| formula | symmetry | case | method | result |
|---|---|---|---|---|
| rhombohedral CGe2Sn | R3m | under biaxial strain of +2% in the (0001) plane | r2SCAN meta-GGA | density of states within about 0.2 eV of the Fermi level 0.048 states/eV per atom; energy relative to the unstrained cell 10.37 meV/atom; mean in-plane stress, positive in tension 4.103 GPa |
| cubic AlHfIr2 | Fm-3m | in the unit cell of MgHfIr2 | rev-vdW-DF2 | density of states within about 0.2 eV of the Fermi level 0.931 states/eV per atom; mean Fermi velocity 2.997 10⁵ m/s |